DFT results

Formula & Space group & Case & Method & Remark & Result \\
\hline
TaAl$_{2}$KO$_{6}$ & P4mm, #99 & - & RPBE & doubtful: the gap is so narrow that the bands may be inverted & electron effective mass m* 0.37 m_0 \\
AgZn2Sn & F-43m & - & PBEsol & - & crystallographic density D$_{x}$ 8.111 g/cc; average nearest-neighbour interatomic distance 2.875 Å; lattice parameter a 6.639 Å; average distance from the Ag site to its 8 nearest neighbors 2.875 Å \\
Cd2SSe & P3m1 & at 1.5 GPa & Stillinger-Weber (force field) & - & softest optical mode frequency at q = 0 (negative if unstable) 85.78 cm⁻¹ \\
BiInO3 & R32 & - & PBEsol & - & crystallographic density D$_{x}$ 8.438 g/cc; average nearest-neighbour interatomic distance 2.225 Å; lattice parameter a 5.792 Å; cell parameter along the c axis 15.11 Å; average distance from the Bi site to its 6 nearest neighbors 2.383 Å \\
SnCrTe$_{3}$ & - & nanosheet & PBEsol & - & average nearest-neighbour interatomic distance 2.737 Å; thickness t measured between outermost atomic centres 3.427 Å; lattice parameter a 6.963 Å; average distance from the Sn site to its 4 nearest neighbors 2.775 Å \\
AlZnMn$_{2}$ & P4/mmm, #123 & +0.75% shear strain between [110] and [001] & LDA & - & magnetic moment per atom 1.19 μB per atom \\
Ga2PAs & R3m & - & PET-OMat-S (machine-learned potential) & without LO-TO splitting & maximum zone-center phonon frequency (no LO-TO splitting) 351 cm⁻¹ \\
hexagonal Sb$_{2}$Te & - & - & revPBE & doubtful & DOS within ~0.2 eV of E$_{F}$ 0.084 states/eV per atom \\